Calculations on the silicon-fluorine pair (Si_C–Fᵢ) in 4H-SiC (4H polytype, charge 0, spin 1/2, on the hexagonal site of C, about Cs symmetry, nucleus: C with 4 Si at 1.85 to 1.91 Å, 3.19 Å from the atom with the most spin, mean of 2 alike) with HSE (remark: this charge is never the stable one) yield a carbon-13 contact hyperfine coupling of 8.12 MHz, a ¹³C anisotropic hyperfine parameter b (A∥ = a + 2b) of 4.63 MHz, a spin density integrated over the atom's Voronoi cell of 0.039 electrons, a Ns↑ − Ns↓ in the atom's PAW sphere of 0.002 electrons and a p contribution to the site's PAW-sphere spin magnetisation of 0.022 electrons.
Calculations on the aluminum-oxygen pair (Al_C–O_C) in diamond (C) (charge 0, spin 1/2, about Cs symmetry, nucleus: C with 3 C at 1.48 to 1.50 Å, with the most spin) with PBEsol on HSE06 geometries yield a carbon-13 contact hyperfine coupling of 102 MHz, a ¹³C anisotropic hyperfine parameter b (A∥ = a + 2b) of 70.0 MHz and a spin density integrated over the atom's Voronoi cell of 0.594 electrons.